Task: estimate the PET-OMat-S (machine-learned potential) result for C54 TiSi2 (Fddd) (+2.4% uniaxial strain along [001]).
Answer: total energy per atom referenced to zero strain 8.303 meV atom⁻¹ and tension-positive uniaxial stress 7.439 GPa